crystal, symmetry, method, mean distance from the Zn site to its 2 nearest neighbours [Å]
monoclinic zinc molybdate, C2/c, DFT-HSE06, 1.911
monoclinic ZnC2N2S2, C2/m, r2SCAN+rVV10, 1.952
monoclinic ZnCP2, C2/m, r2SCAN+rVV10, 2.510